BaYCuSe3 (Cmcm) was studied in r²SCAN, where its fixed-lattice temperature coefficient of the bandgap dE_g/dT around 300 K using r2SCAN phonons equals -0.262 meV/K.